Computed values

orthorhombic AlInPAs (Pmm2), neutral antisite arsenic on the phosphorus sublattice, vs. pure elements, 32 atoms/cell by PBE -> defect formation enthalpy ΔH_f 0.12 eV
tetragonal Si2GeSn (P-4m2), neutral silicon vacancy, vs. pure elements, 32 atoms/cell by PET-MAD-S 1.6 (machine-learned potential) -> defect formation enthalpy ΔH_f 1.86 eV
SnMoS2Se2 (P3m1), neutral S-on-Mo antisite (site 1 of 2), 36-atom cell, from the pure elements by PET-MAD-S 1.6 (machine-learned potential) (remark: doubtful: it includes the strain energy of another functional's geometry) -> defect formation enthalpy ΔH_f 5.10 eV
orthorhombic Ag2CsI3 (Cmcm), neutral copper interstitial, vs. pure elements, 24 atoms/cell by PBE (remark: doubtful: it includes the strain energy of another functional's geometry) -> defect formation enthalpy ΔH_f 2.22 eV
half-Heusler PdScSb (F-43m), neutral copper interstitial, vs. pure elements, 24 atoms/cell by LAK (remark: doubtful: it includes the strain energy of another functional's geometry) -> defect formation enthalpy ΔH_f 1.60 eV
sulvanite-type copper tantalum selenide (P-43m), neutral copper vacancy, vs. pure elements, 32 atoms/cell by SevenNet-l3i5 (machine-learned potential) -> defect formation enthalpy ΔH_f 0.54 eV
cubic CuPt7 (Fm-3m), neutral nitrogen interstitial, Pt-rich environment, 32 atoms per supercell by PBE -> defect formation enthalpy ΔH_f 2.53 eV
trigonal AlGa3N3As (P3m1), neutral antisite gallium on the arsenic sublattice, vs. pure elements, 32 atoms/cell by WC (remark: doubtful: it includes the strain energy of another functional's geometry) -> defect formation enthalpy ΔH_f -0.38 eV